First-principles data

* bare TiN(100) compared with a-Si$_{3}$N$_{4}$ terminated by 4.3 NH$_{2}$ and 4.3 NH groups per nm², initial uptake of tricarbonyl(1,3-cyclohexadiene)ruthenium after the inhibitor pyridine (100 Pa; a layer with a one-molecule gap in each cell wherever it stays), p$_{precursor}$ = 10 Pa: transition-state theory on optB88-vdW//r2SCAN+rVV10 (no better than guessing on published processes) (remark: r2SCAN+rVV10 missed its lab check on sticking probabilities; first steps on ideal surfaces, not a film's selectivity; one patch of a glass that a learned potential made; the limits are for a further step that takes 1 s or no time; the slab has a lower form; this approach missed its lab check on selectivity; uptake on TiN(100) may be too low) lower end of the estimated range of log10 of the TiN(100) versus Si$_{3}$N$_{4}$ uptake-rate ratio at 150 °C -6.5, lower end of the estimated range of log10 of the TiN(100) versus Si$_{3}$N$_{4}$ uptake-rate ratio at 250 °C -8.1, lower end of the estimated range of log10 of the TiN(100) versus Si$_{3}$N$_{4}$ uptake-rate ratio at 350 °C -9.1, upper estimate of the log10 relative uptake rate, TiN (100) versus Si$_{3}$N$_{4}$, at 150 °C -4.6, upper estimate of the log10 relative uptake rate, TiN (100) versus Si$_{3}$N$_{4}$, at 250 °C -4.1, upper estimate of the log10 relative uptake rate, TiN (100) versus Si$_{3}$N$_{4}$, at 350 °C -3.8